DFT results

Q: What does r2SCAN+rVV10 give for a neutral Ga atom on Ge's site in clean germanium (001) 2×1 surface under an equibiaxial in-plane strain of −3.0% (1.20 nm² cell) (remark: this method missed its lab check)?
A: The segregation energy from layer 9 to the surface layer, negative if favorable is -0.37 eV, the energy of the atom in the second layer relative to the ninth layer is 0.02 eV, the segregation energy to the 3rd atomic layer from the 9th, between the dimer rows (negative = energetically favored) is -0.11 eV, the segregation energy to the 3rd atomic layer from the 9th, under a dimer row (negative = energetically favored) is -0.04 eV, the segregation energy from the ninth to the fourth atomic layer (between the dimer rows), negative if favourable is -0.05 eV and the segregation energy to the 4th atomic layer from the 9th, under a dimer row (negative = energetically favored) is 0.06 eV.

Q: What does PBEsol on r2SCAN+rVV10 geometries give for a free-standing α-Al2O3(01-12) slab (corundum, R-3c) with 8 cation layers (indexed on a 4.8 × 4.8 × 13.0 Å cell, 2×2 cell, bare, doped with 2 Mg for Al and 1 O vacancy per 97 Å² cell, dopants in the second cation layer) (remark: not checked against measurements; includes a move of the O vacancy to the surface)?
A: The solution energy (taking up rock-salt MgO and giving off corundum) is 0.697 eV per Mg and the E_vac offset change vs. undoped film (dopant-side face − far face) is -0.18 eV.

Task: estimate the r2SCAN+rVV10 result for a substrate-free ZrO2 film 6 cation layers thick, cut parallel to the (001) plane of the tetragonal P42/nmc crystal (indexed on a 3.6 × 3.6 × 5.2 Å cell, with 1 NH3 taken up on each face per 26 Å² cell) (remark: not checked against measurements; the film left that phase as it relaxed, and what it became depends on the search).
Answer: surface excess stress per side of the slab, parallel to the 5.08 Å cell axis (negative if compressive) -3.36 N/m, surface excess stress per side of the slab, at right angles to the 5.08 Å cell axis (negative if compressive) -2.33 N/m and magnitude of the excess shear stress per face along the 5.08 Å cell edge 4.25 N/m

Task: estimate the HSE06 on r2SCAN geometries result for a Zn atom (neighbours O at 1.97, 2.02, 2.03 and 2.03 Å; nearest metal Zn at 2.69 Å; 2.05 Å from the defect) at an O vacancy holding one H (charge 0; as H on metal; the missing O was bonded to 4 Zn; nearest metals Zn at 1.9 Å, Zn at 2.1 Å, Zn at 2.1 Å, Zn at 2.7 Å and Zn at 3.3 Å) in amorphous In-Zn mixed oxide with a molar In-to-Zn ratio of 1:3 (remark: a learned potential made the glass; the structure isn't a minimum in HSE06; it may ionize in a larger cell; this form is never the stable one in HSE06).
Answer: s-orbital spin population in the atom's PAW sphere 0.004 electrons, p-electron spin moment of the atom within its PAW sphere 0.002 electrons and local d spin magnetization in the PAW sphere 0.001 electrons

Q: What does r2SCAN ΔSCF on r2SCAN+rVV10 geometries give for a Cl atom (in Cl2Ti; bonded to Ti; one of 2 alike) of the adsorbed product of the step TiCl3* → TiCl2* + Cl* (earlier: TiCl4 dissociates at its bond to Cl) on clean Pt(111) (coverage 0.94 per nm²) (remark: its lab check passed, but had no case like this; the program warned about the relaxation's electronic state; the product may have lower forms)?
A: The EB(Cl 2p3/2) (EF = 0, calibrated to one experimental line) is 197.90 eV.

Q: What does HSE06 on r2SCAN geometries give for an O atom (bonded to 2 In and 1 Ga; 3.11 Å from the defect) at an O vacancy (charge +2; the missing O was bonded to 2 Ga and 1 Zn; nearest metals Ga at 2.0 Å, Ga at 2.3 Å, Ga at 2.6 Å, Zn at 2.7 Å and In at 3.4 Å) in a-InGaZnO (In:Ga:Zn = 1:4:1) (remark: such values missed their lab check; a learned potential made the glass; includes a lasting rearrangement of the glass)?
A: The ¹⁷O quadrupolar coupling constant C_Q is 6.73 MHz.

Q: What does ωB97X-D3(BJ) give for the gas-phase ligand exchange Cu(dmap)2 + Zn(C2H5)2 → Cu(C2H5)(dmap) + Zn(C2H5)(dmap) (dmap: 1-dimethylamino-2-propoxide)?
A: The length of the newly formed Cu–C bond in the first product is 1.94 Å, the Mayer bond order of the new Cu-C bond in the first product is 0.99, the charge on Cu in the first product from Hirshfeld population analysis is 0.55 e, the length of the new zinc–oxygen bond in the second reaction product is 1.85 Å, the Mayer bond order of the new Zn-O bond in the second product is 1.06 and the q_Hirshfeld(Zn) in product 2 is 0.46 e.

Q: What does PBEsol on HSE06 geometries give for the (F_O–C_Al) defect complex in alpha-Al2O3 (charge +3, spin 1/2, about C1 symmetry, nucleus: Al with 5 O at 1.80 to 1.92 Å, 1.9 Å from the atom with the most spin)?
A: The ²⁷Al nuclear quadrupole coupling constant (NQCC) is -4.77 MHz and the Voronoi atomic spin population ρ is -0.002 electrons.

Task: estimate the ωB97M-V//ωB97X-D3(BJ) result for the VCl4···(CH3)3CNH2 reactant complex on the gas-phase protonolysis pathway to V((CH3)3CNH)Cl3 + HCl (doublet) (remark: not checked against measurements).
Answer: ΔH(298 K) relative to separated reactants -69.5 kJ/mol

Q: What does DD-r2SCAN give for the (F_C–C_Si) defect complex in 4H-CSi (P6_3mc) (on the hexagonal site of Si and the quasi-cubic site of C, and after taking an electron on the hexagonal site of C and the hexagonal site of Si, net spin 1 μB at charge -2 and 0 μB at charge -3, in a metastable form at charge -3) (remark: one charge is never the lowest (negative U); such values missed their lab check)?
A: The reorganisation energy λ for q = -2, starting at the q = -3 equilibrium geometry is 0.48 eV, the Huang-Rhys parameter for charge state -2, from the relaxed geometry of charge state -3 is 11, the effective phonon energy at charge -2, -2/-3 configuration coordinate is 40 meV, the reorganisation energy λ for q = -3, starting at the q = -2 equilibrium geometry is 0.50 eV, the Huang-Rhys parameter for charge state -3, from the relaxed geometry of charge state -2 is 11 and the effective phonon energy at charge -3, -2/-3 configuration coordinate is 38 meV.

Q: What does HSE06 on r2SCAN+rVV10 geometries give for Sn-substituted Pca2₁ ZrO2, 6.25% of cation sites ((111) film at -2% biaxial strain, one quasi-random Zr30Sn2O64 cell, lowest unconstrained path found for polarization reversal in 32 formula units)?
A: The calculated VBM–CBM gap (at the transition state) is 5.4 eV.

Task: estimate the HSE06 on r2SCAN geometries result for an O atom (bonded to 2 In and 2 Zn at 1.99 to 2.27 Å) (the lower in coupling of 2 such) in amorphous In-Ga-Zn oxide (In:Ga:Zn = 5:1:3) (defect-free, quenched sample 5) (remark: such values missed their lab check; a learned potential made the glass).
Answer: ¹⁷O quadrupolar coupling constant C_Q -1.62 MHz

Task: estimate the DD-PBE0 on HSE06 geometries result for the (Ti_Mg–N_O) defect complex in cubic MgO (Fm-3m) (charge -1, spin 1, about C2 symmetry).
Answer: N↑ − N↓ summed over all Mg atoms 0.07 electrons, N↑ − N↓ summed over all N atoms 0.03 electrons, N↑ − N↓ summed over all O atoms 0.22 electrons and N↑ − N↓ summed over all Ti atoms 1.67 electrons

Task: estimate the r2SCAN with half a core hole result for an O atom (of a hydroxyl; neighbours Ga at 1.93 Å (which has 5 O), In at 2.21 Å (6 O), Ga at 2.34 Å (5 O); H at 0.983 Å; 0.98 Å from the defect) at interstitial H (charge +1; as a hydroxyl; nearest metals Ga at 2.4 Å, In at 2.6 Å, Ga at 2.8 Å, Ga at 2.9 Å and In at 3.0 Å) in amorphous In-Ga oxide (In:Ga = 2:1) (1 eV broadening, energy scale calibrated to ZnO's measured peak) (remark: not checked against measurements; a learned potential made the glass).
Answer: maximum cross-section σ_max of the 1st of 2 O K-edge absorption peaks 0.83 Mb and σ_abs at O K-edge peak 2 of 2 1.58 Mb

Task: estimate the PBEsol on HSE06 geometries result for the (F_O–C_O) defect complex in orthorhombic HfO2 (Pca2_1) (charge +2, spin 1/2, on the O site with 3 Hf at a mean 2.10 Å and the O site with 3 Hf at a mean 2.10 Å, about C1 symmetry, nucleus: Hf with 6 O at 2.09 to 2.30 Å and 1 C at 2.23 Å, 2.23 Å from the atom with the most spin) (remark: the electron may be partly the host's own; the isotropic part lacks core polarization).
Answer: isotropic component of the ¹⁷⁷Hf hyperfine tensor 34.4 MHz and axial part (A∥ − A_iso)/2 of the ¹⁷⁷Hf hyperfine tensor 7.90 MHz

Q: What does LAK on r2SCAN geometries give for a Zn atom (bonded to 5 O; 3.29 Å from the defect) at an O vacancy with one H 2.4 Å away (charge -1; as H on metal; the missing O was bonded to 2 Ga and 1 Zn; the metals nearest to the vacant site are Zn at 1.4 Å, Ga at 1.4 Å, Ga at 2.0 Å, Zn at 3.4 Å and Zn at 3.7 Å) in a-InGaZnO4 obtained at a quenching rate of 3 K ps⁻¹ (remark: such values missed their lab check; a learned potential made the glass; it may ionize in a larger cell; metals trap two of the electrons, and in HSE06 such forms are almost never as stable as charge +1)?
A: The C_Q(⁶⁷Zn) is -33.1 MHz.